Computed values

Within r²SCAN+U, NaAgPuBr₅ (C2/c, No. 15) is found to have an other spins edge below the valence band top of 0.52 eV and an other spins edge above the conduction band bottom of 1.51 eV.